DFT results

EuBa2Br6 (space group No. 136) / PBE+U / magnetization M: 0.78 μB/atom
ordered Ta0.5Nb0.5Co2 (space group No. 216), antiferromagnetic order between adjacent (001) planes / DFT-PBE / magnetization M: 0.00 μB/atom
CrTiN2 (space group No. 123), +2.4% biaxial (110) strain at constant perpendicular cell length / optB86b-vdW / magnetization M: 0.62 μB/atom
Ni2In-type CoMnSi, at the lattice parameters of MnCoGe / DFT-PBEsol / magnetization M: 0.90 μB/atom
Pd8PtFe2Mn (space group No. 25) / DFT (r2SCAN) / magnetization M: 1.15 μB/atom
wolframite WNiO4, [100] axis strained uniaxially by +2% / LDA+U (remark: not the ground state) / magnetization M: 0.33 μB/atom
Co3RuSi4 (space group No. 146), biaxially strained by +3% in the (10-10) plane / DFT-PBEsol / magnetization M: 0.11 μB/atom
L12 FeNi3, -4.5% biaxial (001) strain at constant perpendicular cell length / DFT (LDA) / magnetization M: 1.15 μB/atom; vs lab value: unstrained FeNi3 (Cu3Au type, Pm-3m): saturation moment per atom 1.2 μB (0 K, ordered state)
Ru2Ge (space group No. 194), under 4.5 GPa pressure / DFT (r2SCAN) / magnetization M: 0.44 μB/atom
Ru2PbBaO6 (space group No. 121) / DFT-PBE / magnetization M: 0.33 μB/atom
CuSnF6 (space group R-3), +1% uniaxial strain along [0001] / DFT-PBEsol / magnetization M: 0.12 μB/atom
Ni5Pt (space group No. 47) / DFT-PBE / magnetization M: 0.60 μB/atom